crystal & case & functional & remark & EB(Ga 2p) − ⟨EB(Ga 2p, defect-free film)⟩ [eV] \\
\hline
a-InGaZnO4 (cooling rate 3 K/ps) & Ga atom (neighbours O at 1.83, 1.86, 1.87 and 1.90 Å; nearest metal Zn at 3.16 Å; 2.92 Å from the defect) at interstitial H (charge +1; as a hydroxyl; nearest metals Ga at 2.4 Å, In at 2.6 Å, Zn at 2.7 Å, Zn at 2.7 Å and Ga at 2.9 Å) & HSE06 ΔSCF on r2SCAN geometries & not checked against measurements; a learned potential made the glass; without the cell's charged background, about 0.2 eV higher per unit of positive charge & 0.10 \\